{"formula": "L12 Ni3Cr", "sg": "Pm-3m, no. 221", "case": "-1% uniaxial strain parallel to [001]", "xc": "r2SCAN", "density [g/cm³]": 8.645, "mean distance to the nearest neighbour [Å]": 2.487, "shortest distance from Cr to its first shell of neighbours [Å]": 2.487, "longest distance from Cr to its first shell of neighbours [Å]": 2.504, "mean transverse strain [%]": 0.394}
{"formula": "Li2RbSb", "sg": "R-3m, no. 166", "xc": "HSE06", "density [g/cm³]": 3.061, "mean distance to the nearest neighbour [Å]": 2.923, "lattice constant a [Å]": 4.769, "lattice constant c [Å]": 18.27, "mean distance from the Rb site to its 2 nearest neighbours [Å]": 3.373}
{"formula": "In2YCsI6", "sg": "R3, no. 146", "xc": "PBEsol", "density [g/cm³]": 4.314, "mean distance to the nearest neighbour [Å]": 3.150, "lattice constant a [Å]": 8.460, "lattice constant c [Å]": 22.60, "mean distance from I to its nearest neighbour [Å]": 3.015}
{"formula": "Ni2PdWGe2", "sg": "P4mm, no. 99", "xc": "r2SCAN", "density [g/cm³]": 11.29, "mean distance to the nearest neighbour [Å]": 2.421, "lattice constant a [Å]": 3.613, "lattice constant c [Å]": 6.230, "mean distance from the W site to its 9 nearest neighbours [Å]": 2.678}
{"formula": "WSnV2S8", "sg": "Pmm2, no. 25", "xc": "r2SCAN+D3(BJ)", "density [g/cm³]": 4.848, "mean distance to the nearest neighbour [Å]": 2.403, "lattice constant a [Å]": 3.265, "lattice constant b [Å]": 12.11, "lattice constant c [Å]": 5.724, "mean distance from the Sn site to its 6 nearest neighbours [Å]": 2.531}
{"formula": "In2SbAlP3As", "sg": "Pm", "xc": "PBEsol", "density [g/cm³]": 4.563, "mean distance to the nearest neighbour [Å]": 2.468, "lattice constant a [Å]": 6.792, "lattice constant b [Å]": 4.173, "lattice constant c [Å]": 7.641, "β of the conventional cell [°]": 113.4}
{"formula": "TaCu3", "sg": "Fm-3m", "xc": "r2SCAN", "density [g/cm³]": 11.86, "mean distance to the nearest neighbour [Å]": 2.566, "lattice constant a [Å]": 5.927, "mean distance from the Cu site to its 12 nearest neighbours [Å]": 2.699}
{"formula": "Sn2S2SeTe", "sg": "P3m1, no. 156", "xc": "r2SCAN+rVV10", "density [g/cm³]": 5.387, "mean distance to the nearest neighbour [Å]": 2.692, "lattice constant a [Å]": 3.806, "lattice constant c [Å]": 12.48, "mean distance from the Sn site to its 6 nearest neighbours [Å]": 2.708}
{"formula": "ordered SnS0.4Te0.6", "sg": "Cm, no. 8", "xc": "r2SCAN", "density [g/cm³]": 5.761, "mean distance to the nearest neighbour [Å]": 2.843, "lattice constant a [Å]": 7.886, "lattice constant b [Å]": 4.343, "lattice constant c [Å]": 17.64, "β of the conventional cell [°]": 96.96}
{"formula": "ordered Ti0.5Zr0.5Se2", "sg": "P-3m1, no. 164", "xc": "r2SCAN+D3(BJ)", "density [g/cm³]": 5.319, "mean distance to the nearest neighbour [Å]": 2.622, "lattice constant a [Å]": 3.672, "lattice constant c [Å]": 12.16, "mean distance from the Zr site to its 6 nearest neighbours [Å]": 2.667}
{"formula": "SnV3N", "sg": "Pm-3m, no. 221", "xc": "PBEsol", "density [g/cm³]": 7.514, "mean distance to the nearest neighbour [Å]": 2.155, "lattice constant a [Å]": 3.981, "mean distance from the Sn site to its 12 nearest neighbours [Å]": 2.815}
{"formula": "AlInZn3", "sg": "P6_3mc, no. 186", "xc": "r2SCAN", "density [g/cm³]": 6.523, "mean distance to the nearest neighbour [Å]": 2.741, "lattice constant a [Å]": 2.971, "mean distance from the In site to its 12 nearest neighbours [Å]": 3.001}
{"formula": "Ta2MoPt", "sg": "Fm-3m", "xc": "r2SCAN", "density [g/cm³]": 16.31, "mean distance to the nearest neighbour [Å]": 2.785, "lattice constant a [Å]": 6.431, "mean distance from the Ta site to its 8 nearest neighbours [Å]": 2.785}
{"formula": "NaCl-type mercury sulfide", "lab value": "HgS (cinnabar, P3121): density = 8.18 g/cm³ (298 K, approximate)", "xc": "r2SCAN", "density [g/cm³]": 9.189, "mean distance to the nearest neighbour [Å]": 2.760, "lattice constant a [Å]": 5.520, "mean distance from the Hg site to its 6 nearest neighbours [Å]": 2.760}
{"formula": "copper nitride", "sg": "P6_322, no. 182", "lab value": "Cu3N (phase not stated): density = 5.84 g/cm³ (cubic crystals)", "xc": "r2SCAN", "density [g/cm³]": 7.854, "mean distance to the nearest neighbour [Å]": 1.973, "lattice constant a [Å]": 4.760, "lattice constant c [Å]": 4.410, "mean distance from the Cu site to its 2 nearest neighbours [Å]": 1.973}
{"formula": "Sn2AlLa", "sg": "P-3m1, no. 164", "xc": "PBEsol", "density [g/cm³]": 6.137, "mean distance to the nearest neighbour [Å]": 2.908, "lattice constant a [Å]": 4.803, "lattice constant c [Å]": 10.93, "mean distance from the Sn site to its first shell of neighbours [Å]": 2.797}
{"formula": "AgCuPtSb", "sg": "F-43m, no. 216", "xc": "r2SCAN", "density [g/cm³]": 11.97, "mean distance to the nearest neighbour [Å]": 2.802, "lattice constant a [Å]": 6.471, "mean distance from the Cu site to its 8 nearest neighbours [Å]": 2.802}
{"formula": "Mo3C2P", "sg": "R32", "xc": "r2SCAN", "density [g/cm³]": 8.029, "mean distance to the nearest neighbour [Å]": 2.245, "lattice constant a [Å]": 5.275, "lattice constant c [Å]": 8.826, "mean distance from P to its 6 nearest neighbours [Å]": 2.331, "mean distance from C to its 6 nearest neighbours [Å]": 2.276}
{"formula": "Mg4GeSe2S3", "sg": "Cm, no. 8", "xc": "PBEsol", "density [g/cm³]": 3.710, "mean distance to the nearest neighbour [Å]": 2.607, "lattice constant a [Å]": 11.88, "lattice constant b [Å]": 5.367, "lattice constant c [Å]": 8.406, "β of the conventional cell [°]": 134.9}
{"formula": "AlGa2As3", "sg": "C222_1, no. 20", "xc": "r2SCAN", "density [g/cm³]": 4.748, "mean distance to the nearest neighbour [Å]": 2.455, "lattice constant a [Å]": 5.670, "lattice constant b [Å]": 17.02, "lattice constant c [Å]": 5.672, "mean distance from the As site to its 4 nearest neighbours [Å]": 2.456}
{"formula": "cadmium telluride", "sg": "R3m, no. 160", "lab value": "CdTe (F-43m): density = 5.86 g/cm³ (300 K)", "xc": "r2SCAN", "density [g/cm³]": 5.648, "mean distance to the nearest neighbour [Å]": 2.840, "lattice constant a [Å]": 4.634, "lattice constant c [Å]": 56.92, "mean distance from the Te site to its 4 nearest neighbours [Å]": 2.840}
{"formula": "PbSi7", "sg": "Cmm2, no. 35", "xc": "r2SCAN", "density [g/cm³]": 3.587, "mean distance to the nearest neighbour [Å]": 2.393, "lattice constant a [Å]": 3.935, "lattice constant b [Å]": 9.579, "lattice constant c [Å]": 9.918, "mean distance from the Pb site to its 4 nearest neighbours [Å]": 2.649}
{"formula": "Cs2BaMnBr6", "sg": "P-3m1", "xc": "HSE06", "density [g/cm³]": 3.599, "mean distance to the nearest neighbour [Å]": 2.964, "lattice constant a [Å]": 8.001, "lattice constant c [Å]": 7.801, "mean distance from the Ba site to its 6 nearest neighbours [Å]": 3.186}
{"formula": "ordered In0.5Ga0.5Bi", "sg": "Pmm2, no. 25", "xc": "PBEsol", "density [g/cm³]": 9.314, "mean distance to the nearest neighbour [Å]": 3.052, "lattice constant a [Å]": 5.582, "lattice constant b [Å]": 5.703, "lattice constant c [Å]": 3.374, "mean distance from the Bi site to its 6 nearest neighbours [Å]": 3.166}